When B2 ScRu (Pm-3m) (+2% biaxial strain in the (111) plane) is calculated with DFT-LDA, the density of states within about 0.2 eV of the Fermi level is 0.920 states/eV per atom, the mean Fermi velocity is 5.123 10⁵ m/s, the energy relative to the unstrained cell is 9.057 meV/atom and the mean in-plane stress, positive in tension is 4.368 GPa. We ran DFT (PBE) on GaBNSb (R3m) (under an applied pressure of 9 GPa) and found that its density of states within about 0.2 eV of the Fermi level is 0.114 states/eV per atom. We ran SCAN on the tantalum tin selenide TaSnSe₄ (P-3m1) and found that its density of states within about 0.2 eV of the Fermi level is 0.327 states/eV per atom. When SiPb (I-4m2) (in the SiSn lattice) is calculated with DFT (PBE), the density of states within about 0.2 eV of the Fermi level is 0.422 states/eV per atom and the mean Fermi velocity is 12.57 10⁵ m/s. When a two-dimensional crystal of Mo₂HfSe₅Te is calculated with DFT (PBE), the density of states within about 0.2 eV of the Fermi level is 0.245 states/eV per atom. We ran vdW-DF-cx+U on VO2 (Fm-3m) and found that its density of states within about 0.2 eV of the Fermi level is 0.640 states/eV per atom, its mean Fermi velocity is 1.684 10⁵ m/s, its spin polarisation near the Fermi level is 97.74 %, its shear modulus (Hill average) is 110.1 GPa, its Young's modulus (Hill average) is 289.4 GPa and its elastic constant C11 is 570.4 GPa. We ran r²SCAN+rVV10 on Ag2NiSn (Fm-3m) (at 12 GPa) and found that its density of states within about 0.2 eV of the Fermi level is 0.414 states/eV per atom and its mean Fermi velocity is 7.925 10⁵ m/s. We ran DFT-LDA on the niobium chromium silicide NbCr₂Si₆ (C222) (-2% (001) biaxial strain) and found that its density of states within about 0.2 eV of the Fermi level is 0.473 states/eV per atom. When PtCo3GeSi3 (R3) (at 7.5 GPa) is calculated with DFT (PBEsol), the density of states within about 0.2 eV of the Fermi level is 0.425 states/eV per atom. We ran r2SCAN meta-GGA on intermetallic MoIr (R-3m) and found that its density of states within about 0.2 eV of the Fermi level is 0.753 states/eV per atom and its mean Fermi velocity is 6.622 10⁵ m/s. When NiFeP₂Br₂ (Pm) (-2.4% (001) biaxial strain) is calculated with DFT (PBEsol), the density of states within about 0.2 eV of the Fermi level is 0.560 states/eV per atom, the energy relative to the unstrained cell is 8.896 meV/atom and the mean in-plane stress, positive in tension is -3.665 GPa. When intermetallic CoCu (Pmmn) is calculated with DFT (PBEsol), the density of states within about 0.2 eV of the Fermi level is 0.867 states/eV per atom, the mean Fermi velocity is 3.090 10⁵ m/s, the spin polarisation near the Fermi level is -61.54 %, the shear modulus (Hill average) is 78.98 GPa, the Young's modulus (Hill average) is 208.4 GPa and the largest spin moment on one atom is 1.500 μB. We ran DFT (PBEsol) on TiMoN2 (R-3m) and found that its density of states within about 0.2 eV of the Fermi level is 0.540 states/eV per atom and its mean Fermi velocity is 5.434 10⁵ m/s. We ran DFT (PBEsol) on Ta2NbRu3 (P4/mmm) and found that its density of states within about 0.2 eV of the Fermi level is 0.757 states/eV per atom. When NiGeS₂ (P-3m1) is calculated with DFT (PBEsol), the density of states within about 0.2 eV of the Fermi level is 0.619 states/eV per atom and the mean Fermi velocity is 4.708 10⁵ m/s. When TiMo (Cmmm) (+1% biaxial strain in the (001) plane, other dimensions held) is calculated with revPBE, the density of states within about 0.2 eV of the Fermi level is 1.223 states/eV per atom and the mean Fermi velocity is 4.322 10⁵ m/s.